Calculated properties

harmonic transition-state theory on rev-vdW-DF2 run on the reaction MoCp(CO)* → Mo(CO)* + (Cp)* on Mo(110) (remark: this method missed its lab check on barriers) finished: log10(k_rev/s⁻¹) at 300 °C, per site at unit coverages = 6.9